With r2SCAN, we obtain for a free-standing 1.41 nm thick (10-10) film of Ru (P63/mmc) (12 atomic layers, both faces Ru-terminated and cut 0.78 Å above the next layer, 300 K, current along [1-210], by projection on atomic spheres) (remark: magnetic here, unlike the bulk, perhaps spuriously; functionals differ widely on its moments) a fraction of the ballistic conductance carried by layer 7 from the top of 8.0 %, a fraction of the ballistic conductance carried by layer 8 from the top of 7.1 %, a fraction of the ballistic conductance carried by layer 9 from the top of 6.9 %, a fraction of the ballistic conductance carried by layer 10 from the top of 8.1 %, a fraction of the ballistic conductance carried by layer 11 from the top of 9.7 % and a fraction of the ballistic conductance carried by layer 12 from the top of 10.1 %. With binary-encounter-Bethe (BEB) theory on Hartree-Fock orbitals with an ωB97M-V threshold, we obtain for gaseous RuCp(CO)2 (name: dicarbonyl(cyclopentadienyl)ruthenium) (remark: not checked against measurements; Hartree-Fock's electronic state may differ from DFT's) a total electron-impact ionization cross section Q_ion(50 eV) of 18.5 Å², a total electron-impact ionization cross section Q_ion(70 eV) of 20.1 Å², a total electron-impact ionization cross section Q_ion(100 eV) of 20.0 Å², a total electron-impact ionization cross section Q_ion(200 eV) of 16.5 Å², a total electron-impact ionization cross section Q_ion(500 eV) of 10.0 Å² and a total electron-impact ionization cross section Q_ion(1000 eV) of 6.16 Å². With r2SCAN, we obtain for an O atom (bonded to 1 Ga and 2 Zn; 3.40 Å from the defect) at an O vacancy (charge 0; the missing O was bonded to 2 In and 1 Ga; nearest metals In at 2.0 Å, In at 2.4 Å, Ga at 2.6 Å, Zn at 3.1 Å and In at 3.8 Å) in amorphous In-Ga-Zn oxide (In:Ga:Zn = 1:1:2) (remark: such values missed their lab check; a learned potential made the glass) a ¹⁷O QCC (C_Q) of 4.46 MHz and an asymmetry parameter η of the electric field gradient tensor of 0.19. Calculations on N on Al's site in wurtzite AlN (P63mc) (charge -1, spin 1/2, about Cs symmetry, nucleus: Al with 4 N at 1.85 to 1.92 Å, 2.98 Å from the atom with the most spin, mean of 2 alike) with r²SCAN on HSE06 geometries (remark: the isotropic part lacks core polarization) yield an isotropic hyperfine parameter a for ²⁷Al of -5.00 MHz and a ²⁷Al dipolar hyperfine coupling b (A_∥ = a_iso + 2b) of 0.65 MHz.